1. K2NiF4-type dibarium stannate, +1.5% shear strain between [110] and [001]: r²SCAN E_strain 0.505 meV/atom, tangential stress 0.655 GPa